## ordered Ge0.75Si0.25O2 (space group No. 5), Bi atom occupying a Ge lattice site (site 2 of 2), 16.7% Bi doping
SCAN results
net spin moment of the cell: 1 μB
largest spin moment on one atom: 0.288 μB

## HfSeTe (space group No. 156), two-dimensional (2D) nanosheet, 5-layer
PW91 results
density of states within about 0.2 eV of the Fermi level: 0.214 states/eV per atom

## AgAuPb8 (space group C222)
EAM (force field) results
highest zone-centre vibration of the computed cell: 114.8 cm⁻¹

## GeSiN2O (space group No. 8)
HSE06 results
calculated smallest direct gap: 5.307 eV